Computed values

MACE-MPA-0 (machine-learned potential) run on CuIn (space group #221) finished: atomic volume = 18 Å³ per atom
PBE+U run on SrLaNiO4 (space group Cmcm) finished: atomic volume = 13 Å³ per atom
LDA run on FeCoPtRh (space group Pmmm) finished: atomic volume = 12 Å³ per atom
SevenNet-l3i5+D3(BJ) (machine-learned potential) run on Pb2HgI6 (space group #156) finished: atomic volume = 40 Å³ per atom
SevenNet-l3i5 (machine-learned potential) run on LuYAl2O6 (space group #51), Pmma configuration, 33% heteroatomic pairs finished: atomic volume = 10 Å³ per atom
r²SCAN run on Ti4W2CN (space group #164) finished: atomic volume = 13 Å³ per atom
MACE-MPA-0 (machine-learned potential) run on MnFeNi6 (space group #123) finished: atomic volume = 11 Å³ per atom
GGA-PBE run on MnFe2Pt (space group Pmm2), +2% biaxial strain in the (100) plane finished: atomic volume = 14 Å³ per atom